According to r2SCAN, orthorhombic Cs<sub>3</sub>F<sub>5</sub>Li<sub>2</sub> (Amm2) has a crystallographic density D<sub>x</sub> of 4.02 g/cm3, an energy relative to competing phases of 152 meV per atom and a crystal binding energy relative to isolated atoms of 3.79 eV atom⁻¹.
According to r2SCAN+U, orthorhombic CoCs<sub>3</sub>FeO<sub>5</sub> (Ama2) has a crystallographic density D<sub>x</sub> of 4.44 g/cm3 and an energy relative to competing phases of 49 meV per atom.
According to r2SCAN+rVV10, tetragonal CaNa<sub>2</sub>Sb<sub>2</sub> (P4/mbm) has a crystallographic density D<sub>x</sub> of 3.55 g/cm3, an energy relative to competing phases of 136 meV per atom and a crystal binding energy relative to isolated atoms of 2.63 eV atom⁻¹.
According to r2SCAN, rhombohedral Ag<sub>2</sub>MgPm (R-3m) has a crystallographic density D<sub>x</sub> of 7.23 g/cm3 and a D(E<sub>F</sub>) of 0.86 per eV per atom.